- RbNaTa2O6 (P4/mmm): DFT-HSE06 computed minimum direct band gap 3.78 eV
- CuPtSbS3 (P212121), temperature: 300: DFT-HSE06 maximum directional lattice thermal conductivity κ_lat at T = 300 K (BTE with HSE06 force constants) 5.54 W m-1 K-1, isotropic average of κ_l at 300 K in the absence of isotopic disorder (HSE06 Boltzmann transport calculation) 3.73 W m-1 K-1, τ_4ph⁻¹/τ_tot⁻¹ for heat-carrying phonons at T = 300 K (HSE06, Boltzmann equation) 8.0 %, Λ at κ_cum/κ_L = 0.5 (HSE06 phonon BTE, 300 K) 69.9 nm, lattice contribution to the a-axis thermal conductivity at 300 K (HSE06 + BTE) 2.66 W m-1 K-1, b-axis lattice thermal conductivity at 300 K (HSE06, phonon BTE) 5.54 W m-1 K-1
- NiCu2Zn (P4/mmm): r2SCAN, from the Fermi surface mean plasma energy ħω_p 6.00 eV
- LuGeO3Cl (C2/m): DFT-r2SCAN κ_L along a at 300 K (BTE, r2SCAN) 5.10 W m-1 K-1, κ_ph(300 K) parallel to b from the Peierls–Boltzmann equation at the r²SCAN level 6.28 W m-1 K-1, c-axis lattice thermal conductivity at 300 K from the Boltzmann transport equation with r2SCAN 2.79 W m-1 K-1, thermal-conductivity-weighted median phonon mean free path at 300 K from r2SCAN BTE calculations 27.9 nm, isotopically pure average lattice thermal conductivity at 300 K (r2SCAN, BTE) 4.61 W m-1 K-1, four-phonon scattering fraction for heat-carrying modes at 300 K from the Boltzmann transport equation with r2SCAN 6.0 %
- HoZnIn5 (P4/mmm), (113)-oriented surface: r2SCAN+rVV10 E_vac − E_F 4.09 eV
- TaNb12In3 (Pmmm), (102)-oriented surface: DFT-r2SCAN E_vac − E_F 3.85 eV
- Mn3Pt7 (C2/m): DFT-r2SCAN bulk modulus B 211 GPa
- defect chalcopyrite ZnAl2Te4, (110)-oriented surface: DFT-r2SCAN (remark: may be polar) surface energy 0.49 J m⁻²
- tetragonal ZrO2: Boltzmann equation in r2SCAN r2SCAN BTE coherent share of κ_lat at 300 K 8.57 %, κ_ph anisotropy (most conductive over least conductive direction) at T = 300 K in r2SCAN 1.38, lowest directional κ_L at 300 K (r2SCAN) 4.41 W m-1 K-1, mean relative phonon linewidth at 300 K (r2SCAN) 5.1 %, κ_l,avg (300 K, phonon BTE, r2SCAN) 5.53 W m-1 K-1 [expt.: thermal conductivity 3 W/(m K) (tetragonal, ceramic, yttria-stabilised (Y-TZP))]
- MgCrVO4 (Imma): DFT-r2SCAN largest atomic magnetic moment 2.40 μB, volume magnetization μ_0M 0.16 T, E(lowest non-FM order) − E(FM) -51 meV per magnetic atom
- MgZr4C3 (R-3m): r2SCAN, for the best-conducting or the mean polarisation (remark: above a zero of ε1 at 0.55 eV that is too damped to count) ħω_p of the lowest plasmon (most conductive polarisation or polarisation average) 16.10 eV
- Sc3SiC (P4/mbm): DFT-r2SCAN density 3.37 g/cc, energy relative to competing phases -44 meV/atom, E_coh 5.65 eV atom⁻¹, total DOS at the Fermi energy 0.50 per eV per atom
- Ca2IrPdP2 (Pmc21): the Boltzmann equation for a metal (r2SCAN, scaled by Ziman's formula, with PBEsol's spin-orbit correction) resistivity due to phonon scattering at 77 K, calculated with Ziman's formula 20.45 μΩ-cm
- KLiSi2O5 (P21), (100) surface: DFT-r2SCAN surface energy 0.47 J m⁻²
- tetragonal ZrAl3: G0W0 from r2SCAN τ_e at 2 eV (G₀W₀) 13.2 fs, electron λ_inel (2 eV, G₀W₀) 6.9 nm, electron λ_inel (5 eV, G₀W₀) 1.1 nm, G0W0 hole lifetime at 2 eV 11.0 fs, inelastic scattering length of holes at 2 eV in the G0W0 approximation 5.5 nm
- β-SrCN2: DFT-HSE06 computed band gap 4.36 eV
- SrCaAl2Si2N6 (P1): rev-vdW-DF2 enthalpy of formation -1.43 eV atom⁻¹
- ZnBeGe2N4 (I-4): r2SCAN with the gap of HSE06, with independent particles Im(ñ) of the film at 193 nm 0.49, real part of the film's complex refractive index at 193 nm 2.74
- HgIn4As4Se (R3m), temperature: 300, mass of: Hg, mass: 112.4: Boltzmann equation in r2SCAN+rVV10, with Hg's mass set to 112.4 (remark: without scattering by electrons) phonon thermal conductivity along the b axis at T = 300 K from r²SCAN Boltzmann transport calculations with the mass of one atomic species modified 3.88 W m-1 K-1, phonon thermal conductivity in the c direction at 300 K from the BTE with r2SCAN force constants and one element assigned a different mass 1.59 W m-1 K-1
- hausmannite (Mn3O4): r2SCAN+U (remark: without scattering by spins) κ_L along a at 300 K (BTE, r2SCAN+U) 15.69 W m-1 K-1, r2SCAN+U phonon thermal conductivity in the b direction at 300 K from the Boltzmann transport equation 15.69 W m-1 K-1, κ_L along c at 300 K (r2SCAN+U, phonon BTE) 8.44 W m-1 K-1, maximum directional κ_L at 300 K from the r2SCAN+U phonon Boltzmann transport equation 15.69 W m-1 K-1, r2SCAN+U BTE mean phonon thermal conductivity at 300 K neglecting phonon-isotope scattering 13.28 W m-1 K-1 [expt.: thermal conductivity 7.23 W/(m K) (ceramic, 310.9 K, bulk density 4.21 g/cm3), thermal conductivity 7.23 W/(m K) (ceramic, 310.9 K, bulk density 4.21 g/cm3, not fully dense)]
- FeVSbO6 (P42nm): r2SCAN+U+rVV10 enthalpy of formation -1.97 eV atom⁻¹
- Mg3N2 (Pn-3m): DFT-r2SCAN density 2.67 g/cc, energy relative to competing phases 434 meV/atom, E_coh 3.43 eV atom⁻¹ [expt.: Mg3N2 (Ia-3): cohesive energy 442.96 kcal/mol (enthalpy of atomisation at 298.15 K); Mg3N2 (Mn2O3 type, Ia-3): density 2.712 g/cm³]
- Sr2GeO4 (P21/c): r2SCAN's bands fitted to HSE06's (with spin-orbit coupling) E_g of the adopted band structure in HSE06 with spin-orbit interaction 5.52 eV
- Ba2TiO4 (P21/c), (010) surface: r2SCAN+rVV10 surface energy 0.83 J m⁻²